| formula | symmetry | system | theory | density of electronic states g(E) within roughly 0.2 eV on either side of the Fermi level [states/eV per atom] |
|---|---|---|---|---|
| Au4PtSr | P-6m2 | cell parameters taken from SrPtCu4 | HSE06 | 0.137 |